decomposition of surface-bound SiCl₂ to surface-bound SiCl and chlorine adatom on Rh(211) / harmonic transition-state theory on optB88-vdW//rev-vdW-DF2 (remark: the same calculation in rev-vdW-DF2 missed its lab check on barriers) / log10 of the forward rate coefficient in s⁻¹ at 200 °C 12.2 / log10 of the forward rate coefficient in s⁻¹ at 300 °C 12.2 / log10 of the forward rate coefficient in s⁻¹ at 400 °C 12.3 / log10 of the backward rate constant in site⁻¹ s⁻¹ at 300 °C and unit coverages 1.9 / log10 of the reaction probability per gas-surface collision at 300 °C 0.0
elementary step CHCHCHCH* + * → CHCHCHC* + H* on C54-TiSi₂(111) with Si termination / harmonic transition-state theory on r²SCAN+rVV10//rev-vdW-DF2 (remark: the same calculation in rev-vdW-DF2 missed its lab check on barriers) / log10 of the forward rate coefficient in s⁻¹ at 200 °C 3.1 / log10 of the forward rate coefficient in s⁻¹ at 300 °C 4.9 / log10 of the forward rate coefficient in s⁻¹ at 400 °C 6.2
the reaction Zn(C2H5)2F* → Zn(C2H5)F* + C2H5* on Mo(110) / harmonic transition-state theory on r²SCAN+rVV10//rev-vdW-DF2 (remark: the same calculation in rev-vdW-DF2 missed its lab check on barriers; a bond is so stretched that an adsorbate may be little more than its pieces; only an estimate, as no saddle converged) / log10 of the forward rate coefficient in s⁻¹ at 200 °C 11.0 / log10 of the forward rate coefficient in s⁻¹ at 300 °C 11.2 / log10 of the forward rate coefficient in s⁻¹ at 400 °C 11.3
NH₂NH* → NHNH* + H* on Ru(0001) precovered with 11.8 O/nm², simulation cell of 1.02 nm² in the surface plane / harmonic transition-state theory on rev-vdW-DF2 (remark: this method missed its lab check on clean surfaces' barriers) / log10 of the forward rate coefficient in s⁻¹ at 200 °C -2.1 / log10 of the forward rate coefficient in s⁻¹ at 300 °C 0.5 / log10 of the forward rate coefficient in s⁻¹ at 400 °C 2.4 / log10 of the backward rate constant in site⁻¹ s⁻¹ at 300 °C and unit coverages 7.4
SiH₂CH₃* dissociation to CH₃* + SiH₂* on Si-terminated WSi₂(112) (tetragonal phase) / harmonic transition-state theory on RPBE//rev-vdW-DF2 / log10 of the forward rate coefficient in s⁻¹ at 200 °C 0.2 / log10 of the forward rate coefficient in s⁻¹ at 300 °C 2.2 / log10 of the forward rate coefficient in s⁻¹ at 400 °C 3.6 / log10 of the backward rate constant in site⁻¹ s⁻¹ at 300 °C and unit coverages 0.4
the reaction cyclo[CH(SiH2)CHCHCHCH]* → (Cp)* + SiH2* on Sc/Si-terminated ScSi(010) (axes c < a < b) / harmonic transition-state theory on optB88-vdW//rev-vdW-DF2 (remark: the same calculation in rev-vdW-DF2 missed its lab check on barriers; the program warned about an electronic state) / log10 of the forward rate coefficient in s⁻¹ at 200 °C 10.1 / log10 of the forward rate coefficient in s⁻¹ at 300 °C 10.6 / log10 of the forward rate coefficient in s⁻¹ at 400 °C 11.0 / log10 of the backward rate constant in site⁻¹ s⁻¹ at 300 °C and unit coverages 3.0
*CH₃C(CH)N → *CH₃CCH + *N on Mo₃Si(110) (Si-terminated) / harmonic transition-state theory on optB88-vdW//rev-vdW-DF2 (remark: the same calculation in rev-vdW-DF2 missed its lab check on barriers) / log10 of the forward rate coefficient in s⁻¹ at 200 °C -0.5 / log10 of the forward rate coefficient in s⁻¹ at 300 °C 1.9 / log10 of the forward rate coefficient in s⁻¹ at 400 °C 3.6 / log10 of the backward rate constant in site⁻¹ s⁻¹ at 300 °C and unit coverages 7.5
N(CH₃)₂* → CH₃NCH₂* + H* step on ruthenium/silicon-terminated CsCl-type RuSi(110) / harmonic transition-state theory on r²SCAN+rVV10//rev-vdW-DF2 (remark: the same calculation in rev-vdW-DF2 missed its lab check on barriers) / log10 of the forward rate coefficient in s⁻¹ at 200 °C 6.5 / log10 of the forward rate coefficient in s⁻¹ at 300 °C 7.6 / log10 of the forward rate coefficient in s⁻¹ at 400 °C 8.3 / log10 of the backward rate constant in site⁻¹ s⁻¹ at 300 °C and unit coverages 7.8